wurtzite AlN (P63mc), -1% biaxial strain in the (0001) plane
functional: PBEsol+D3
calculated VBM–CBM gap: 4.34 eV
experimental value: unstrained AlN (hexagonal, P63mc): band gap = 6.3 eV

B2 ScCu (Pm3̄m)
functional: DFT-r2SCAN
near-Fermi-level density of states (DOS, window half-width ≈ 0.2 eV): 0.633 states/eV per atom
average band velocity magnitude at E_F: 5.439 10⁵ m/s
ħω_p (directional average): 5.529 eV
direction-averaged ρλ: 9.351 10⁻¹⁶ Ω m²

D022 titanium trialuminide, +2% axial strain in the [110] direction
functional: DFT-PBEsol
lattice parameter along the a axis: 3.855 Å
c: 8.512 Å
density: 3.382 g cm⁻³
⟨d_NN⟩: 2.699 Å
shortest Al–neighbor distance in the first coordination shell: 2.699 Å
distance from aluminum to the furthest atom in its first coordination sphere: 2.871 Å
experimental value: unstrained TiAl3 (D0_22, I4/mmm): a = 3.846, c = 8.594 Å; unstrained TiAl3 (I4/mmm): density = 3.35 g/cm³

Pb₃Se₂Te (P3̄m1)
functional: DFT-PBEsol
lattice parameter along the a axis: 4.396 Å
c: 10.76 Å
density: 8.368 g cm⁻³
⟨d_NN⟩: 3.084 Å